| Compound | Space group | Theory | ε_2^inter(0.5 eV) | ε_2^inter(0.75 eV) | ε_2^inter(1 eV) | ε_2^inter(1.25 eV) | ε_2^inter(1.5 eV) | ε_2^inter(2 eV) |
|---|---|---|---|---|---|---|---|---|
| SrYAg2 | P4/mmm | r2SCAN | 52 | 39 | 13 | 10 | 6.6 | 5.1 |